DFT results

NpPb2RbBr8 in No. 10 / r2SCAN+rVV10 / magnetic moment per atom: 0.3 μB/atom
CrK5O4F2 in No. 38 / r2SCAN+U / magnetic moment per atom: 0.1 μB/atom
Ga2NiZr6 in No. 189 / r2SCAN meta-GGA / magnetic moment per atom: 0.1 μB/atom
CoFr2O3 in No. 63 / r2SCAN+U / magnetic moment per atom: 0.0 μB/atom
Sn4PdCo2 in No. 166 / r2SCAN meta-GGA / magnetic moment per atom: 0.0 μB/atom
PaEuBa2O6 in No. 14 / r2SCAN meta-GGA / magnetic moment per atom: 0.6 μB/atom
K2Ca2IrO6 in C2/m / r2SCAN meta-GGA / magnetic moment per atom: 0.0 μB/atom
AgPd4O8 in C2/m / r2SCAN meta-GGA / magnetic moment per atom: 0.0 μB/atom
MgV4O10 in P-1 / r2SCAN+U / magnetic moment per atom: 0.0 μB/atom
Ti4NiZn3 in P4/mmm / r2SCAN meta-GGA / magnetic moment per atom: 0.0 μB/atom
Ag2CoSc8 in No. 12 / r2SCAN meta-GGA / magnetic moment per atom: 0.1 μB/atom
CaSc2I6 in P-1 / r2SCAN+rVV10 / magnetic moment per atom: 0.0 μB/atom